| Crystal | Case | Theory | Remark | Result |
|---|---|---|---|---|
| amorphous HfO2 with 6.7 OH per nm² | reaction GaCl3 → GaCl2* + Cl* at a full inhibitor layer of (dimethylamino)trimethylsilane (bound by SiMe3(NMe2) + H* → SiC3H9* + C2H7N; 2.5 per nm²), less one molecule per cell,, 1.19 nm² cell | optB88-vdW//r²SCAN+rVV10 | not checked against measurements; one patch of a glass that a learned potential made | final-state energy with products adsorbed, relative to reactants at infinite separation -2.00 eV |
| a-SiO₂:OH (4.1 per nm²) with O-Ru(cymene)(chd·H)* from the O-H* + Ru(cymene)(chd) step | reaction Ru(cymene)(chd·H)* + H2 → Ru(chd·H)(H2)* + cymene (with further changes of bonds), 1.45 nm² supercell | optB88-vdW//r²SCAN+rVV10 | not checked against measurements; one patch of a glass that a learned potential made; other bonds change too; the precursor's own reaction is doubtful; the slab has a lower form | final-state energy with products adsorbed, relative to reactants at infinite separation 0.64 eV; E(separated products) − E(separated reactants) 1.87 eV; ΔE_des (gaseous product) 1.23 eV |
| TiN(111), with a full layer of NH in the places of the next N | reaction N-H* + Hf(OtBu)4 → N-Hf(OtBu)3* + tBuOH (Hf(OtBu)4 = tetrakis(tert-butoxo)hafnium), 1.47 nm² cell | optB88-vdW//r²SCAN+rVV10 | not checked against measurements | E(separated products) − E(separated reactants) -0.67 eV |
| W(110) surface covered by half a monolayer of oxygen on triply coordinated sites in a (2×1) pattern | reaction RuCp2 → Ru(C5H5)* + C5H5* (RuCp2 = bis(cyclopentadienyl)ruthenium), 1.13 nm² supercell | rev-vdW-DF2//r²SCAN+rVV10 | not checked against measurements | annealed-surface reaction energy, separated reactants to adsorbed products -0.28 eV |